First-principles data

## amorphous Al2O3 with 7.2 F atoms/nm², F atom (bonded to B) of intact adsorbed BF3, adsorbate coverage of 0.90 per nm²
PBEsol ΔSCF on r2SCAN+rVV10 geometries results
remark: its lab check passed, but had no case like this; one small patch, and a learned potential made the glass; the surface is metastable, as it has a lower form; a bond of the surface opens
F 1s XPS binding energy referred to the vacuum level of the surface before adsorption and calibrated to a single measured peak: 692.65 eV